Computed values

a free-standing (210) film of 7 cation layers cut from antipolar orthorhombic (Pbca) HfO2, indexed on a 10.0 × 5.2 × 5.0 Å cell, bare by r²SCAN+rVV10 (remark: not checked against measurements) => average nearest-neighbour bond length in cation plane 1 starting from the higher-vacuum-level face 2.039 Å, average nearest-neighbour bond length in cation plane 2 starting from the higher-vacuum-level face 2.135 Å, average nearest-neighbour bond length in cation plane 3 starting from the higher-vacuum-level face 2.133 Å, average nearest-neighbour bond length in cation plane 4 starting from the higher-vacuum-level face 2.133 Å, average nearest-neighbour bond length in cation plane 5 starting from the higher-vacuum-level face 2.128 Å, average nearest-neighbour bond length in cation plane 6 starting from the higher-vacuum-level face 2.128 Å
unsupported ($\bar{1}$01) nanosheet comprising 8 cationic layers of m-Hf$_{0.5}$Zr$_{0.5}$O$_2$ (P21/c), alternately stacked Hf and Zr planes, 2 F replacing one O at a coverage of 3 substitution(s) per 35 Å² cell on each face by r²SCAN+rVV10 (remark: not checked against measurements) => mean cation–anion bond length in cation layer 1 (numbered from the surface, average of the two faces) 2.039 Å, mean cation–anion bond length in cation layer 2 (numbered from the surface, average of the two faces) 2.144 Å, mean cation–anion bond length in cation layer 3 (numbered from the surface, average of the two faces) 2.133 Å, mean cation–anion bond length in cation layer 4 (numbered from the surface, average of the two faces) 2.134 Å
free-standing (011) slab of polar orthorhombic (Pca21) ZrO$_2$ with 8 cation layers, biaxially strained by -1.5%, positive and negative faces capped with OH⁻ and H⁺ respectively, 1 of each per 37 Å² cell, polar axis [001] by r²SCAN+rVV10 (remark: not checked against measurements) => average bond length in cation layer 1 from the positive polar surface 2.085 Å, average bond length in cation layer 2 from the positive polar surface 2.128 Å, average bond length in cation layer 3 from the positive polar surface 2.142 Å, average bond length in cation layer 4 from the positive polar surface 2.139 Å, average bond length in cation layer 5 from the positive polar surface 2.138 Å, average bond length in cation layer 6 from the positive polar surface 2.138 Å